DFT results

At the harmonic transition-state theory on r2SCAN+rVV10//rev-vdW-DF2 level, the loss of the CH₃CH(CH₂)CH₃ ligand from Al(CH₃CH(CH₂)CH₃)(CH₃O)* to form Al(CH₃O)* and CH₃CH(CH₂)CH₃* on the Al-terminated (110) surface of Al₃Ta (remark: the same calculation in rev-vdW-DF2 missed its lab check on barriers; no saddle, and the path may rise further) shows a log10(k_1/s⁻¹), forward step, T = 200 °C of 1.0, a log10(k_1/s⁻¹), forward step, T = 300 °C of 3.1, a log10(k_1/s⁻¹), forward step, T = 400 °C of 4.7 and a log10 of the reverse rate constant in s⁻¹ at 300 °C, per site at unit coverages of 12.6.

At the transition-state theory on r2SCAN+rVV10 level, the etch step (*Si)GeHCl2 + HF(g) + H2O(g) → *SiH + GeHCl2F(g) + H2O(g) (HF breaking the last Ge-Si back bond, with H2O as the proton's relay) on slab of Si(111) whose top-layer atoms are each capped with one H (1.15 nm² cell) (remark: this method missed its lab check on barriers) shows a decadic logarithm of the barrier-crossing rate constant in s⁻¹ from the adsorbed state at 25 °C of -22.1, a decadic logarithm of the barrier-crossing rate constant in s⁻¹ from the adsorbed state at 250 °C of -8.0 and a decadic logarithm of the barrier-crossing rate constant in s⁻¹ from the adsorbed state at 600 °C of -0.5.

At the r2SCAN on HSE06 geometries level, O on N's site in β-Si3N4 (P63/m) (charge -2, spin 1/2, on the N site with 3 Si at a mean 1.74 Å, about C1 symmetry, nucleus: Si with 4 N at 1.73 to 1.74 Å, 3.1 Å from the atom with the most spin) (remark: this charge is never the stable one) shows a site spin magnetisation (Voronoi-cell integration) of 0.017 electrons.

At the r2SCAN level, an O atom (bonded to 1 In and 2 Ga; 3.23 Å from the defect) at interstitial H (charge +1; as a hydroxyl; nearest metals Ga at 2.5 Å, Zn at 2.7 Å, Zn at 2.7 Å, In at 2.8 Å and Zn at 2.8 Å) in melt-quenched amorphous InGaZnO₄ (quench rate 3 K/ps) (remark: not checked against measurements; a learned potential made the glass; without the cell's charged background, about 0.2 eV higher per unit of positive charge; with the core hole its sign may differ) shows an initial-state O 1s core-level binding energy shift relative to the O average in the defect-free film of -0.18 eV and an O 1s binding energy shift without final-state effects, relative to the same atom in the absence of the defect of 0.17 eV.

According to ωB97M-V//ωB97X-D3(BJ), the gas-phase dissociation AsH2(vinyl)⁺ → AsH(vinyl) + H⁺ (remark: not checked against measurements) has a fragmentation energy at 0 K of 7.59 eV.

At the r2SCAN level, a defect pair of the O vacancy and the Si vacancy in quartz (O₂Si) (P3₂21) (charge -2, atom: Si with 5 O at 1.65 to 1.83 Å, 1.8 Å from the defect) shows a net Bader charge on Si in the ground state of 3.24 e and a Si Bader charge variation ΔQ with respect to the perfect lattice of 0.01 e.

At the r2SCAN+rVV10//rev-vdW-DF2 level, the reaction Ni(acac)* → Ni(CH3C(O)CHC(CH2)O)* + H* on Ni/Si-terminated NiSi(111) (acac: acetylacetonate) (remark: the same calculation in rev-vdW-DF2 missed its lab check; the barrier may be far too high, as the path may not begin at the reactant's lowest pose) shows a barrier height from the adsorbed reactant to the transition state of 1.26 eV.

According to PBEsol, the band of the N-H stretch of hydrogen-bonded NH2 bonded to Al (one mode per cell) at the reacting site after the step N-H* + SiMe3(NMe2) → N-SiMe3* + HNMe2 on saturated AlN(10-10) with one Al–NH₂ bond per topmost Al and one N–H bond per topmost N (0.9 nm² cell) (remark: not checked against measurements; the product may have lower forms; rough, from few k-points) has an absolute IR intensity A per cell (E ∥ surface, both directions summed) of 190 km/mol.